Y$_{3}$Sn$_{4}$ in Cmcm / SG4 / volume 26 Å³ per atom
(001) Ba$_{2}$NiN$_{2}$ surface in I4/mmm, film thickness 18.9 Å / BEEF-vdW (remark: doubtful: it includes the strain energy of another functional's geometry) / surface energy 0.5 J/m²
Fe$_{3}$Ir$_{8}$ in C2/m / GGA-PBEsol / shortest distance between two atoms 2.615 Å
HfWSi in Pnma, substitutional zirconium on the hafnium site (ZrHf), site fraction 1/8 / GGA-PBEsol / density of states within about 0.4 eV of the Fermi level 0.398 states/eV per atom